Crystal  Symmetry  System  Theory  Remark  Result
Cs3Ag2I  P4/mmm  -3% uniaxial strain along [100]  DFT (PBEsol)  -  V/N 42.1 A^3/atom
MgMnIrPt  F4̄3m, cubic  -  DFT-LDA  not the ground state  net magnetization 1.00 μB per atom
CsBe₄As₃  P4/mmm, tetragonal  -3% strain applied along the [001] axis  mBEEF  -  harmonic average of the effective mass of holes over crystal directions 0.284 m0; strain energy 3.991 meV atom⁻¹; longitudinal stress in uniaxial tension (+) or compression (−) -2.193 GPa
WRu₄Co₃  Cmm2, orthorhombic  pressure: 1.5 GPa  DFT (PBEsol)  -  a 5.261 Å; unit-cell parameter b 8.254 Å; unit-cell parameter c 4.571 Å; crystallographic density Dx 12.80 g/cm³; mean NN distance 2.533 Å; average distance from the W site to its 12 nearest neighbors 2.614 Å
NiW₈  I4/mmm, tetragonal  in the unit cell of TiW₈  r2SCAN meta-GGA  -  mean NN distance 2.719 Å; average distance from the Ni site to its 8 nearest neighbors 2.714 Å
CsRb₃Cu₂Sn₂  Pm, monoclinic  biaxially strained by +0.5% in the (010) plane  DFT (PBEsol)  -  a 6.238 Å; unit-cell parameter b 6.704 Å; unit-cell parameter c 8.007 Å; crystallographic density Dx 4.057 g/cm³; mean NN distance 3.076 Å; shortest bond length from Sn to its first coordination sphere 2.485 Å
YLu₂Sc₃Pd₆  Immm, orthorhombic  +1% strain applied along the [001] axis  DFT (PBEsol)  -  electronic density of states near the Fermi level (within about 0.4 eV) 0.662 states/eV per atom; strain energy 0.629 meV atom⁻¹; longitudinal stress in uniaxial tension (+) or compression (−) 1.063 GPa
Ti₂BiSb₃  Fmm2, orthorhombic  -  WC  -  electronic density of states near the Fermi level (within about 0.2 eV) 0.373 states/eV per atom
TaCo₄Ge₆  I4̄2m, tetragonal  -  rVV10  doubtful: it includes the strain energy of another functional's geometry  formation energy from the elements -0.03 eV/atom
vanadium trichloride (VCl₃)  -  atomically thin sheet, in the unit cell of TiCl₃  DFT-LDA  -  net magnetization 0.50 μB per atom
Cs₂Rb₂AgAuP₂  C2, monoclinic  -  TASK  -  effective mass of electrons 0.51 m0
Zr3VO  Cmcm  spins alternating (001) planes  DFT-LDA  -  electronic density of states near the Fermi level (within about 0.2 eV) 1.184 states/eV per atom; largest local spin magnetic moment μ_spin 0.800 μB
C2N2Se  Cmce  at 6 GPa  HISS  -  calculated band gap 4.58 eV
PtNO₂F₆  Cmmm, orthorhombic  pressure: 4 GPa  TM  -  electronic density of states near the Fermi level (within about 0.2 eV) 0.565 states/eV per atom; spin polarization ratio near the Fermi energy -78.67 %; largest local spin magnetic moment μ_spin 0.457 μB
VMnFeMg  F4̄3m, cubic  -  r2SCAN+rVV10  doubtful  net magnetization 0.98 μB per atom
Al₃Mo₂Cu  P4/mmm, tetragonal  biaxially strained by -1% in the (001) plane  DFT (PBEsol)  -  electronic density of states near the Fermi level (within about 0.2 eV) 0.562 states/eV per atom; strain energy 2.191 meV atom⁻¹; mean biaxial stress (tension positive) -2.389 GPa
Ga₄B₃As₇  R3, rhombohedral  -  MACE-MPA-0 (machine-learned potential)  -  V/N 19.0 A^3/atom
CdAsP  C2  -  BEEF-vdW  -  V/N 25.1 A^3/atom
Ag₂AlF₅  Immm, orthorhombic  -  DFT (PBEsol)  -  a 3.693 Å; unit-cell parameter b 5.602 Å; unit-cell parameter c 9.876 Å; crystallographic density Dx 5.488 g/cm³; mean NN distance 1.960 Å
Be₂Zn₃S₄Te  R3m, rhombohedral  -  PET-OMAD-S (machine-learned potential)  -  lowest zone-center optical phonon frequency (negative if imaginary) 47.47 cm⁻¹
ScTlSe₂O₈  P3̄m1, trigonal  -  r2SCAN meta-GGA  -  strong-absorption onset (α = 10 μm⁻¹) 5.092 eV; spectral reflectance at 589 nm 8.757 %; real part of the complex refractive index at 589 nm 1.841; imaginary part of the refractive index at 589 nm 0.000; real part of the complex refractive index at 193 nm 1.875; imaginary part of the refractive index at 193 nm 0.793
AuInO₂  R3̄m, rhombohedral  -  DFT (PBEsol)  -  electronic density of states near the Fermi level (within about 0.4 eV) 0.182 states/eV per atom
ilmenite-type magnesium metasilicate  -  -  GLLB-SC  -  harmonic average of the effective mass of holes over crystal directions 2.545 m0
PbHf₂ZrO₇  P2₁/m, monoclinic  -  MS0  doubtful: it includes the strain energy of another functional's geometry  formation energy from the elements -3.23 eV/atom